DFT results

Crystal, Space group, Case, Functional, Remark, Result, experiment
SnO, Pmn2_1, "free-standing 2D crystal, 3 monolayers", rev-vdW-DF2, -, electron affinity 3.40 eV, "SnO (P4/nmm): electron affinity 3.8 eV (printed film about 4 nm thick, UPS)"
SbSI, Pnma, "substitutional Te impurity at the I site, x_Te = 12.5%", PBEsol+D3(BJ), "doubtful: the moment doesn't fit the electron count, so bands are partly filled on this k-mesh", total magnetization of the cell 0.766 μ_B; maximum site-projected spin moment 0.382 μ_B, -
Cd4HgTe5, I-4, "(100) surface, 15.4 Å film", GGA-PBEsol, -, mean nearest-neighbor separation 2.746 angstrom; film thickness t from the outermost nuclear positions 14.88 angstrom; separation of the closest pair of atoms 2.649 angstrom, -
Bi2AsSbSe3Te3, -, sheet, GGA-PBEsol, -, mean nearest-neighbor separation 2.805 angstrom; geometric thickness (center to center of the outermost atoms) 7.319 angstrom; lattice constant a 4.102 angstrom; cell parameter along the b axis 7.163 angstrom; average nearest-neighbor distance around Bi (CN = 6) 3.060 angstrom; average nearest-neighbor distance around As (CN = 6) 2.832 angstrom, -
Sb2Se3, Pnma, "sheet, 1 layer", PBE+D3(BJ), -, mean nearest-neighbor separation 2.713 angstrom; geometric thickness (center to center of the outermost atoms) 6.280 angstrom; lattice constant a 3.985 angstrom; cell parameter along the b axis 9.674 angstrom, -
WGeSi, -, "(100) film, about 8 Å thick, with Sn for the outermost Ge", GGA-PBE, -, DOS within ~0.2 eV of E_F 0.530 states/eV per atom, -
Ti2SrBaO6, Pm, "substitutional P impurity at the O site (site 4 of 4), 1 of 18 replaced", GGA-PBEsol, doubtful, total magnetization of the cell 0.500 μ_B; maximum site-projected spin moment 0.159 μ_B, -
MgGeN2, R3m, "substitutional C impurity at the N site (next to 3 Ge and 1 Mg), 1 of 14 replaced", LDA, "doubtful: the moment doesn't fit the electron count, so bands are partly filled on this k-mesh", total magnetization of the cell 0.785 μ_B; maximum site-projected spin moment 0.120 μ_B, -
rock-salt ZnO, Fm-3m, "(001) surface, 6.4 Å film", PBE0@PBE, -, ionization potential (IP) 6.87 eV, ZnO (P63mc): ionisation energy 7.82 eV (photothreshold)
SnPbSb2, P-6m2, "(11-20) facet, 10.3-Å-thick slab", GGA-PBE, doubtful, DOS within ~0.2 eV of E_F 0.505 states/eV per atom, -
Ga2InAlS6, R3, "neutral interstitial In, 30-atom supercell, referenced to the pure elements", r²SCAN, doubtful: it includes the strain energy of another functional's geometry, energy of formation 2.88 eV, -
VSnS2Se2, Pm, -, PBE+D3(BJ), -, lattice constant a 5.642 angstrom; cell parameter along the b axis 3.498 angstrom; lattice parameter c 6.438 angstrom; volumetric mass density 5.121 g/cc; mean nearest-neighbor separation 2.444 angstrom; angle between the a and c axes of the conventional cell 91.13 deg, -